DFT results

crystal	case	theory	remark	result
gaseous RuBr(CO)4	name: bromotetracarbonylruthenium	ωB97X-D3(BJ)	-	Hirshfeld partial charge on ruthenium 0.26 e; Hirshfeld partial charge on bromine -0.29 e; min. signed Hirshfeld charge on one CO ligand -0.03 e; highest net charge on an individual carbonyl ligand from Hirshfeld population analysis 0.03 e; Hirshfeld spin population on the Ru atom 0.61; Hirshfeld spin population on the Br atom 0.09
gaseous Ru(C4H6)⁻	doublet, anion of: (butadiene)ruthenium	ωB97X-D3(BJ)	-	Hirshfeld partial charge on ruthenium -0.32 e; Hirshfeld charge on the butadiene ligand -0.68 e; Hirshfeld spin population on the Ru atom 0.91; Hirshfeld spin population on the butadiene ligand 0.09
gaseous RuO2I2⁻	doublet, anion of: diiododioxoruthenium	ωB97X-D3(BJ)	-	Hirshfeld partial charge on ruthenium 0.45 e; Hirshfeld charge on each O atom -0.42 e; Hirshfeld charge on each I atom -0.31 e; Hirshfeld spin population on the Ru atom 0.47; Hirshfeld spin density on each oxygen atom 0.31; Hirshfeld spin density on each iodine atom -0.03
gaseous Ru(EtCp)Et(CO)⁺	doublet, cation of: carbonyl(ethyl)(ethylcyclopentadienyl)ruthenium	ωB97X-D3(BJ)	-	Hirshfeld partial charge on ruthenium 0.44 e; total Hirshfeld charge of the C2H5C5H4 fragment 0.34 e; charge on the ethyl moiety from Hirshfeld population analysis 0.15 e; Hirshfeld charge of the carbonyl ligand 0.07 e; Hirshfeld spin population on the Ru atom 0.68; Hirshfeld spin population on the ethylcyclopentadienyl ligand 0.16
gaseous Ru(OAc)2⁻	doublet, anion of: bis(acetato)ruthenium	ωB97X-D3(BJ)	-	Hirshfeld partial charge on ruthenium 0.03 e; Hirshfeld charge on each acetato ligand -0.51 e; Hirshfeld spin population on the Ru atom 0.97; Hirshfeld spin population on each acetato ligand 0.01
gaseous Ru(C2Me2)(CO)3⁻	doublet, anion of: (2-butyne)tricarbonylruthenium	ωB97X-D3(BJ)	-	Hirshfeld partial charge on ruthenium 0.19 e; Hirshfeld charge on the 2-butyne ligand -0.43 e; min. signed Hirshfeld charge on one CO ligand -0.26 e; highest net charge on an individual carbonyl ligand from Hirshfeld population analysis -0.25 e; Hirshfeld spin population on the Ru atom 0.53; Hirshfeld spin population on the 2-butyne ligand 0.14
gaseous RuO2Br2	name: dibromodioxoruthenium	ωB97X-D3(BJ)	-	Hirshfeld partial charge on ruthenium 0.72 e; Hirshfeld charge on each O atom -0.24 e; Hirshfeld charge on each Br atom -0.12 e
gaseous Ru(CO)(CNMe)	name: carbonyl(methyl isocyanide)ruthenium	ωB97X-D3(BJ)	a ground state's spin is unsure	Hirshfeld partial charge on ruthenium 0.20 e; Hirshfeld charge of the carbonyl ligand -0.18 e; Hirshfeld charge on the methyl isocyanide ligand -0.02 e
gaseous Ru(C6H6)(cod)⁺	doublet, cation of: (benzene)(1,5-cyclooctadiene)ruthenium	ωB97X-D3(BJ)	-	Hirshfeld partial charge on ruthenium 0.41 e; Hirshfeld charge on the benzene ligand 0.36 e; Hirshfeld charge on the 1,5-cyclooctadiene ligand 0.23 e; Hirshfeld spin population on the Ru atom 0.72; Hirshfeld spin population on the benzene ligand 0.10; Hirshfeld spin population on the 1,5-cyclooctadiene ligand 0.18
gaseous Ru(C6H6)(chd)	name: (benzene)(1,3-cyclohexadiene)ruthenium	ωB97X-D3(BJ)	-	Hirshfeld partial charge on ruthenium 0.32 e; Hirshfeld charge on the benzene ligand -0.03 e; Hirshfeld charge on the 1,3-cyclohexadiene ligand -0.29 e
gaseous RuBr3	name: ruthenium tribromide	ωB97X-D3(BJ)	-	Hirshfeld partial charge on ruthenium 0.40 e; lowest net atomic charge on Br from Hirshfeld population analysis -0.16 e; highest q_Hirshfeld among the Br atoms -0.08 e; Hirshfeld spin population on the Ru atom 2.32; minimum stockholder (Hirshfeld) spin population at an individual Br atom 0.22; maximum Hirshfeld spin population on a single Br atom 0.23
gaseous Ru(CO)4(PMe3)	name: tetracarbonyl(trimethylphosphine)ruthenium	ωB97X-D3(BJ)	-	Hirshfeld partial charge on ruthenium 0.11 e; min. signed Hirshfeld charge on one CO ligand -0.12 e; highest net charge on an individual carbonyl ligand from Hirshfeld population analysis -0.03 e; Hirshfeld charge on the trimethylphosphine ligand 0.30 e
gaseous Ru(dmae)⁺	triplet, cation of: (2-dimethylaminoethoxo)ruthenium	ωB97X-D3(BJ)	-	Hirshfeld partial charge on ruthenium 0.66 e; Hirshfeld charge on the 2-dimethylaminoethoxo ligand 0.34 e; Hirshfeld spin population on the Ru atom 1.75; Hirshfeld spin population on the 2-dimethylaminoethoxo ligand 0.25
gaseous RuFCl3⁻	quartet, anion of: trichlorofluororuthenium	ωB97X-D3(BJ)	-	Hirshfeld partial charge on ruthenium 0.41 e; Hirshfeld partial charge on fluorine -0.34 e; lowest net atomic charge on Cl from Hirshfeld population analysis -0.36 e; highest q_Hirshfeld among the Cl atoms -0.35 e; Hirshfeld spin population on the Ru atom 2.46; Hirshfeld spin population on the F atom 0.15
gaseous RuH(PF3)4	name: hydridotetrakis(trifluorophosphine)ruthenium	ωB97X-D3(BJ)	-	Hirshfeld partial charge on ruthenium -0.03 e; Hirshfeld partial charge on hydrogen -0.08 e; least positive Hirshfeld charge on one trifluorophosphine ligand 0.01 e; most positive Hirshfeld charge on one trifluorophosphine ligand 0.04 e; Hirshfeld spin population on the Ru atom 0.60; Hirshfeld spin population on the H atom 0.01
gaseous Ru(MeCp)(dmpd)⁺	doublet, cation of: (2,4-dimethylpentadienyl)(methylcyclopentadienyl)ruthenium	ωB97X-D3(BJ)	-	Hirshfeld partial charge on ruthenium 0.47 e; Hirshfeld charge on the MeCp ligand 0.25 e; Hirshfeld charge on the 2,4-dimethylpentadienyl ligand 0.28 e; Hirshfeld spin population on the Ru atom 0.74; Hirshfeld spin population of the methylcyclopentadienyl group 0.09; Hirshfeld spin population on the 2,4-dimethylpentadienyl ligand 0.18